Calculated properties

Within r2SCAN meta-GGA, the $\mathrm{Au_{Ru}}$ defect in tetragonal RuSn$_{2}$ intermetallic (space group I4/mcm) (1 of 8 replaced) is found to have a lattice constant a of 6.447 Å, a lattice constant c of 5.751 Å, a mean distance from the doped site to its 10 nearest neighbours of 2.896 Å and a change in volume per atom of 1.740 %.

rhombohedral ordered MgSe$_{0.5}$Te$_{0.5}$ (space group R3m) was studied in HSE06 hybrid DFT, where its lattice constant a equals 4.385 Å, its lattice constant c equals 21.56 Å, its density equals 3.542 g/cm³, its mean distance to the nearest neighbour equals 2.635 Å and its shortest distance between two atoms equals 2.577 Å.

MgSO4 (space group Pmn21) was studied in HSE06 hybrid DFT, where its lattice constant a equals 5.917 Å, its lattice constant b equals 4.721 Å and its lattice constant c equals 4.650 Å.

Within r2SCAN meta-GGA, the $\mathrm{Cd_{Au}}$ defect (site 1 of 3) in orthorhombic Pd$_{2}$Au$_{5}$Ag intermetallic (space group Pbam) (1 of 20 replaced) is found to have a lattice constant a of 5.756 Å, a lattice constant b of 11.51 Å, a lattice constant c of 4.066 Å, a mean distance from the doped site to its 12 nearest neighbours of 2.879 Å and a change in volume per atom of 0.310 %.

Al2PAs (space group P-6m2) was studied in r2SCAN meta-GGA, where its lattice constant a equals 3.667 Å and its lattice constant c equals 5.843 Å.

Within DFT (PBEsol), rhombohedral silver bismuth zirconium sulfide Ag$_{3}$Bi$_{3}$ZrS$_{8}$ (space group R-3m) is found to have a lattice constant a of 7.914 Å and a lattice constant c of 18.43 Å.

Within HSE06 hybrid DFT, the $\mathrm{Al_{Ga}}$ defect in orthorhombic Ga$_{2}$GeO$_{4}$ (space group Ama2) (1 of 12 replaced) is found to have a lattice constant a of 8.300 Å, a lattice constant b of 9.859 Å, a lattice constant c of 5.082 Å, a mean distance from the doped site to its 4 nearest neighbours of 1.768 Å and a change in volume per atom of -0.579 %.

The $\mathrm{S_{P}}$ defect (site 2 of 3) in monoclinic In$_{6}$N$_{2}$P$_{3}$Sb (space group Pm) (1 of 6 replaced) was studied in r2SCAN meta-GGA, where its lattice constant a equals 5.685 Å, its lattice constant b equals 4.038 Å, its lattice constant c equals 12.17 Å, its mean distance from the doped site to its 4 nearest neighbours equals 2.629 Å and its change in volume per atom equals 0.598 %.

Within r2SCAN meta-GGA, ScZn2Ga2 (space group I4/mmm) is found to have a lattice constant a of 3.940 Å and a lattice constant c of 10.84 Å.

monoclinic Cl$_{2}$HfS$_{2}$ (space group C2/m) was studied in r2SCAN+D3(BJ), where its lattice constant a equals 6.314 Å, its lattice constant b equals 11.76 Å, its lattice constant c equals 6.585 Å, its density equals 4.575 g/cm³, its mean distance to the nearest neighbour equals 2.335 Å and its β of the conventional cell equals 111.4 °.

La2Fe2GeSi (space group P4mm) was studied in r2SCAN meta-GGA, where its lattice constant a equals 4.136 Å and its lattice constant c equals 7.130 Å.

Within r2SCAN meta-GGA, the $\mathrm{Zn_{Al}}$ defect in orthorhombic AuAl intermetallic (space group Pnma) (12.5% Zn-doped) is found to have a lattice constant a of 6.123 Å, a lattice constant b of 3.546 Å, a lattice constant c of 6.326 Å, a mean distance from the doped site to its 8 nearest neighbours of 2.731 Å and a change in volume per atom of -0.453 %.

Y2AgZn3Ga4 (space group P-4m2) was studied in r2SCAN meta-GGA, where its lattice constant a equals 4.125 Å and its lattice constant c equals 10.77 Å.

Bi substituting for Cd in Cd2Sn2PSb3 (space group C2) (12.5% Bi) was studied in r2SCAN meta-GGA, where its lattice constant a equals 14.06 Å, its lattice constant b equals 6.515 Å, its lattice constant c equals 6.417 Å, its mean distance from the doped site to its 4 nearest neighbours equals 2.988 Å and its change in volume per atom equals 2.361 %.

tetragonal NNbO$_{2}$Sr (space group I4cm) was studied in HSE06 hybrid DFT, where its lattice constant a equals 5.562 Å, its lattice constant c equals 8.624 Å, its density equals 5.639 g/cm³, its mean distance to the nearest neighbour equals 2.039 Å and its mean distance from Nb to its 5 nearest neighbours equals 1.976 Å.

Ni substituting for W in tetragonal WO3 (space group P4/ncc) (25% Ni) was studied in r2SCAN meta-GGA, where its lattice constant a equals 5.142 Å, its lattice constant c equals 7.769 Å, its mean distance from the doped site to its 5 nearest neighbours equals 1.841 Å and its change in volume per atom equals -5.175 %.

Within r2SCAN meta-GGA, orthorhombic Al$_{4}$GeO$_{10}$Ti (space group Amm2) is found to have a lattice constant a of 9.561 Å, a lattice constant b of 3.581 Å and a lattice constant c of 9.345 Å.

monoclinic ordered Zr$_{0.2}$Ti$_{0.8}$ (space group C2/m) was studied in r2SCAN meta-GGA, where its lattice constant a equals 9.393 Å, its lattice constant b equals 4.180 Å and its lattice constant c equals 6.642 Å.

Within r2SCAN meta-GGA, the $\mathrm{In_{Pb}}$ defect in monoclinic strontium lead telluride SrPb$_{2}$Te$_{3}$ (space group C2/m) (1 of 10 replaced) is found to have a lattice constant a of 8.045 Å, a lattice constant b of 14.01 Å, a lattice constant c of 4.655 Å, a mean distance from the doped site to its 6 nearest neighbours of 3.217 Å and a change in volume per atom of -0.714 %.

The $\mathrm{Zn_{Ni}}$ defect in tetragonal MoNiCu$_{2}$ intermetallic (space group P4mm) (1 of 8 replaced) was studied in r2SCAN meta-GGA, where its lattice constant a equals 2.590 Å, its lattice constant c equals 7.333 Å, its mean distance from the doped site to its 12 nearest neighbours equals 2.597 Å and its change in volume per atom equals 0.700 %.

tetragonal Br$_{4}$F$_{2}$Rb$_{2}$V (space group I4/mmm) was studied in r2SCAN meta-GGA, where its lattice constant a equals 7.554 Å, its lattice constant c equals 9.325 Å, its density equals 3.616 g/cm³, its mean distance to the nearest neighbour equals 2.503 Å and its shortest distance between two atoms equals 1.773 Å.

Within r2SCAN meta-GGA, the $\mathrm{Ag_{Ir}}$ defect in tetragonal NbRuIr$_{2}$ intermetallic (space group P4/mmm) (1 of 16 replaced) is found to have a lattice constant a of 3.880 Å, a lattice constant c of 3.925 Å, a mean distance from the doped site to its 12 nearest neighbours of 2.789 Å and a change in volume per atom of 0.494 %.

Within r2SCAN meta-GGA, the $\mathrm{Hg_{In}}$ defect (site 1 of 2) in tetragonal Pd$_{12}$In$_{3}$Sn intermetallic (space group P4/mmm) (1 of 6 replaced) is found to have a lattice constant a of 4.001 Å, a lattice constant c of 16.01 Å, a mean distance from the doped site to its 12 nearest neighbours of 2.843 Å and a change in volume per atom of 0.145 %.

trigonal AlAs$_{2}$In$_{5}$N$_{4}$ (space group P3m1) was studied in r2SCAN meta-GGA, where its lattice constant a equals 3.667 Å and its lattice constant c equals 18.87 Å.